Relaxed structures from a DFT study of C on O's site next to Ge on Al's site in Al2O3 (R-3c)

They can include metastable forms, forms that only their symmetry keeps from distorting, and reference structures, such as a clean host or a free molecule. Many lattices were held, and may come from another functional. Learned potentials proposed many of the starting structures, and made any amorphous part.

A supercell with the defect (75 Al, 1 C, 1 Ge and 113 O atoms, net moment 1 μB), relaxed in HSE06:
190
Lattice="4.7596 10.9917 -4.3321 7.1393 -9.6178 -4.3321 -11.8989 -1.374 -4.3321" pbc="T T T"
Al -0.004 -0.004 -11.065
Al 0.002 -2.746 -10.589
Al -2.38 1.378 -10.572
Al 2.38 1.373 -10.59
O 1.655 -2.86 -9.75
O 4.032 -1.264 -9.757
O 4.032 1.261 -9.754
O -3.099 -5.375 -9.741
O -0.918 -4.118 -9.744
O -3.106 -2.856 -9.746
O -0.728 -1.262 -9.744
O -3.303 0.003 -9.738
O 1.458 0 -9.749
O 6.213 0.001 -9.75
O -0.729 1.263 -9.74
O -3.11 2.862 -9.735
O 1.65 2.859 -9.748
O -0.924 4.124 -9.739
O -3.108 5.386 -9.748
Al -4.745 -5.485 -8.896
Al 0.008 -5.489 -8.899
Al -2.378 -1.373 -8.901
Al 2.383 -1.372 -8.913
Al 7.138 -1.361 -8.905
Al 0.001 2.748 -8.898
Al 4.757 2.746 -8.909
Al -4.759 2.751 -8.9
Al -2.385 6.873 -8.91
Al -4.772 -8.262 -8.38
Al -2.373 -4.118 -8.421
Al 2.376 -4.117 -8.426
Al -4.754 0.002 -8.42
Al 0.003 -0.003 -8.421
Al 4.763 0.001 -8.432
Al 9.518 0.005 -8.418
Al -2.377 4.121 -8.416
Al 2.38 4.117 -8.423
Al -4.764 8.242 -8.432
O -3.835 -9.622 -7.568
O -1.65 -8.357 -7.579
O -6.422 -8.344 -7.555
O -4.041 -6.757 -7.575
O 0.728 -6.758 -7.579
O -6.215 -5.503 -7.591
O -1.458 -5.497 -7.58
O 3.293 -5.492 -7.58
O -4.026 -4.235 -7.58
O 0.727 -4.235 -7.583
O 5.483 -4.232 -7.584
O -6.397 -2.645 -7.587
O -1.649 -2.637 -7.579
O 3.116 -2.639 -7.587
O 7.869 -2.62 -7.583
O -3.833 -1.375 -7.58
O 0.926 -1.384 -7.595
O 5.684 -1.372 -7.586
O 10.441 -1.369 -7.578
O -6.401 -0.111 -7.582
O -1.646 -0.112 -7.576
O 3.12 -0.116 -7.601
O 7.867 -0.107 -7.578
O -4.026 1.488 -7.576
O 0.729 1.486 -7.585
O 5.494 1.486 -7.585
O 10.235 1.484 -7.558
O -1.454 2.747 -7.569
O 3.31 2.741 -7.592
O -6.205 2.756 -7.579
O 8.054 2.756 -7.572
O -4.025 4.014 -7.574
O 0.726 4.011 -7.586
O 5.487 4.01 -7.582
O -6.409 5.611 -7.58
O -1.651 5.606 -7.577
O 3.106 5.6 -7.579
O -3.838 6.87 -7.585
O 0.915 6.865 -7.585
O -6.413 8.133 -7.58
O -1.655 8.13 -7.586
O -4.032 9.729 -7.588
Al 2.383 1.362 -6.756
Al -7.147 -6.864 -6.727
Al -2.38 -6.871 -6.739
Al 2.371 -6.875 -6.738
Al -4.756 -2.748 -6.74
Al 0.004 -2.748 -6.74
Al 4.765 -2.742 -6.741
Al 9.521 -2.735 -6.738
Al -7.122 1.379 -6.741
Al -2.375 1.372 -6.735
Al 7.139 1.375 -6.735
Al -4.759 5.499 -6.741
Al 0.002 5.491 -6.746
Al 4.76 5.494 -6.738
Al -2.383 9.617 -6.746
Al 2.375 -9.617 -6.258
Al -4.761 -5.499 -6.252
Al -0.002 -5.498 -6.256
Al 4.716 -5.483 -6.257
Al -7.143 -1.376 -6.265
Al -2.376 -1.376 -6.254
Al 2.389 -1.387 -6.273
Al 7.143 -1.371 -6.259
Al -9.475 2.775 -6.25
Al -4.752 2.75 -6.254
Al 4.767 2.75 -6.266
Al -2.381 6.873 -6.265
Al 2.381 6.868 -6.26
Al 7.137 6.876 -6.257
Al 0.013 2.739 -6.248
O 1.677 0.091 -5.471
O 1.684 2.67 -5.458
O 4.012 -9.732 -5.398
O 1.647 -8.131 -5.417
O -0.924 -6.871 -5.416
O 3.826 -6.865 -5.407
O -3.11 -5.61 -5.416
O 1.648 -5.607 -5.414
O 6.407 -5.617 -5.438
O -5.492 -4.013 -5.417
O -0.733 -4.018 -5.414
O 4.029 -4.009 -5.412
O 1.461 -2.761 -5.43
O 6.225 -2.756 -5.42
O -8.065 -2.747 -5.419
O -3.305 -2.75 -5.415
O -10.26 -1.488 -5.417
O -5.492 -1.488 -5.419
O -0.726 -1.499 -5.419
O 4.043 -1.494 -5.425
O -7.872 0.118 -5.424
O -3.114 0.109 -5.42
O 6.416 0.111 -5.416
O -10.422 1.427 -5.359
O -5.678 1.375 -5.415
O -0.91 1.365 -5.391
O 3.858 1.374 -5.423
O -7.85 2.646 -5.408
O -3.101 2.634 -5.407
O 6.413 2.638 -5.413
O -5.482 4.236 -5.413
O -0.723 4.23 -5.401
O 4.044 4.242 -5.422
O -3.301 5.5 -5.418
O 1.456 5.503 -5.415
O 6.222 5.5 -5.412
O -0.73 6.763 -5.416
O 4.032 6.76 -5.416
O 1.643 8.352 -5.417
O 6.409 8.354 -5.411
O 3.82 9.611 -5.406
O 6.373 -8.136 -5.322
Al -2.387 -4.127 -4.572
Al 2.375 -4.12 -4.569
Al -9.519 -0.008 -4.576
Al -4.766 -0.005 -4.574
Al 0.051 -0.047 -4.561
Al 4.772 -0.011 -4.575
Al -2.388 4.132 -4.585
Al 2.4 4.136 -4.587
Al 4.758 8.246 -4.573
Al 4.726 -8.244 -4.544
Al 2.371 -6.862 -4.089
Al -4.766 -2.752 -4.095
Al -0.01 -2.776 -4.094
Al 4.759 -2.75 -4.091
Al -2.378 1.338 -4.094
Al -7.141 1.376 -4.092
Al 2.442 1.399 -4.128
Al -0.011 5.536 -4.107
Al 4.77 5.503 -4.092
O 0.922 -4.137 -3.252
O 0.722 -1.333 -3.254
O -6.222 0.001 -3.254
O 3.334 -0.013 -3.264
O 3.147 2.912 -3.26
O 3.117 5.405 -3.25
O 3.107 -5.382 -3.246
O -1.663 -2.876 -3.249
O 3.108 -2.86 -3.25
O -4.051 -1.27 -3.247
O -1.522 -0.042 -3.242
O -4.035 1.26 -3.249
C 0.762 1.293 -3.218
O -1.694 2.873 -3.23
O 0.928 4.212 -3.224
Al -2.407 -1.395 -2.403
Al 2.364 -1.362 -2.42
Ge 0.016 2.774 -2.438
Al -0.06 -0.004 -1.929
